Calculated properties

monoclinic AlTlBiAsTe4 in P2/m was studied in HISS (remark: doubtful: the cell and its end members may not have kept one structure), where its ΔE_mix vs. P2/m Tl2BiAsTe4 and P2/m Al2BiAsTe4 equals 71.76 meV per atom.